1. Pb3SSeTe (space group P3m1, #156), V(Te)× center (site 1 of 2), 36-atom cell, from the pure elements: r²SCAN formation energy 2.18 eV
2. Ir5WTi6 (space group Cmmm, #65), V(Ir)× center (site 1 of 3), 36-atom cell, from the pure elements: HSE06 (remark: doubtful: it includes the strain energy of another functional's geometry) formation energy 2.15 eV
3. Ni2Pd3Co11 (space group Pm, #6), V(Ni)× center (next to 10 Co, 1 Ni and 1 Pd), 32-atom cell, from the pure elements: MACE-MPA-0 (machine-learned potential) formation energy 1.72 eV
4. L13 CuPt3, Pt(Cu)× center, 32-atom cell, Cu-rich: PBEsol formation energy 0.77 eV
5. Ag2SnSiTe4 (space group Fmm2), neutral Ag-on-Sn antisite, 32-atom cell, from the pure elements: PBEsol formation energy 0.30 eV
6. Zn4Cu3Ru (space group P4/mmm, #123), Ru(Cu)× center (site 3 of 3), 32-atom cell, from the pure elements: PBEsol formation energy 0.68 eV
7. NiAgS4 (space group P2/c), neutral Ni-on-Ag antisite, 24-atom cell, from the pure elements: r²SCAN+rVV10 formation energy -0.08 eV
8. CsTe2O6 (space group Fd-3m, #227), V(Te)× center, 36-atom cell, from the pure elements: r²SCAN (remark: doubtful) formation energy 8.06 eV
9. RuBa3N3 (space group P63/m, #176), V(Ru)× center, 28-atom cell, from the pure elements: PBEsol formation energy 3.31 eV
10. W4TaN5 (space group P-6m2, #187), Ta(W)× center (site 2 of 2), 40-atom cell, from the pure elements: r²SCAN formation energy -2.40 eV
11. Ir2Fe (space group P21/m, #11), V(Ir)× center (next to 6 Fe and 6 Ir), 24-atom cell, Ir-rich: SevenNet-l3i5 (machine-learned potential) (remark: doubtful: it relaxed to a cell whose proportions differ from the given one's by over 8%) formation energy 2.24 eV
12. YLaBC2 (space group I4mm, #107), La(Y)× center, 25-atom cell, from the pure elements: HSE06 (remark: doubtful: it includes the strain energy of another functional's geometry) formation energy 0.09 eV